Simulation summary

compound, system, method, remark, "C 1s binding energy (referenced to the Fermi level, calibrated to one measured line) [eV]"
clean (111) surface of rhodium, "C atom (in CH3N; bonded to 3 H and N) of the adsorbed product of the step NMe2* → NMe* + CH3* (earlier: NMe2 is adsorbed alone), coverage 1.01 × 10¹⁴ cm⁻²", RPBE ΔSCF on r²SCAN+rVV10 geometries, "its lab check passed, but had no case like this; the product may have lower forms", 285.24